Computed values

Compound, Space group, System, Method, Result
MnRa2S3, No. 62, -, r2SCAN+rVV10, computed bandgap 2.16 eV
GaTi4C3, No. 194, -, r2SCAN meta-GGA, "r2SCAN square-wire resistivity ρ (w = 8 nm, T = 300 K, any SOC correction included) 30.2 uOhm cm; electron momentum relaxation time at 300 K (Drude model) 26.1 fs; Ziman resistivity ρe-ph at T = 77 K (r²SCAN plus SOC correction, if any) 2.35 uOhm cm; plasma energy ħω_p (r2SCAN) 3.13 eV; d ln ρe-ph/dT at T = 300 K (r2SCAN, SOC-corrected where applicable) 0.420 % per K; resistivity along the most resistive direction divided by that along the least resistive (r²SCAN, any spin-orbit correction included) 5.47"
Bi8Te3, R-3m, -, r2SCAN+rVV10, r2SCAN gain in phonon thermal conductivity at 300 K with all elements monoisotopic 0.3 %
ReBiO4, No. 63, -, r2SCAN meta-GGA, shear modulus of elasticity 70 GPa; Young's modulus E 181 GPa
MoGdO4F, No. 14, -, r2SCAN+U, "phonon mean free path at 50% cumulative lattice thermal conductivity at 300 K (BTE, r2SCAN+U) 23.5 nm; four-phonon scattering fraction for heat-carrying modes at 300 K from the Boltzmann transport equation with r2SCAN+U 21.0 %"
1T-PtSe2, No. 164, -, r2SCAN+D4, compression modulus 42 GPa
Bi5Pd3Sr2, No. 72, (121) face, r2SCAN+rVV10, work function Φ 3.19 eV
Sn2Pt2Mg, No. 164, -, r2SCAN+rVV10, ¹¹⁹Sn QS 0.95 mm/s
TaKOBr4, No. 5, -, "r2SCAN with independent particles and HSE06's gap, at 589 nm", birefringence Δn at 589 nm for a photon energy below the direct gap 0.185; refractive index at 589 nm (for photon energies below the direct gap) 2.10
PrTc4Si2, Cmmm, -, r2SCAN meta-GGA, "Ep,mid/Ep,max of the three principal plasma energies 0.92; fraction of incident solar radiation absorbed by a flat surface 46 %; visible light transmittance of a film 10 nm thick 20 %; plasmonic quality factor −ε1/ε2 at 633 nm 0.00; reflectivity at 633 nm 50 %; 633 nm reflectivity contrast between light polarizations 9 points"
AlIr4Sc3, No. 47, (111) face, r2SCAN meta-GGA, work function Φ 3.96 eV
GaTi3N, No. 63, -, r2SCAN meta-GGA, lowest principal value of ρe-ph at 300 K from the r2SCAN functional 15.63 uOhm cm
ReAlGe, I4mm, -, G₀W₀@r2SCAN (with r2SCAN's spin-orbit coupling added), computed minimum direct band gap (G0W0+SOC) 0.55 eV; computed offset of the smallest direct gap above the band gap in G0W0 with SOC 0.36 eV
Ca3Ag2In9, Immm, -, r2SCAN meta-GGA, compression modulus 51 GPa
Mg2TiIn4, Cmmm, -, DFT (PBEsol), computed bandgap 0.00 eV
PbTl, No. 166, -, "the bands' velocities (r2SCAN, with PBEsol's spin-orbit correction)", "unscreened plasma frequency (r2SCAN, spin-orbit corrected where applicable) 6.79 eV"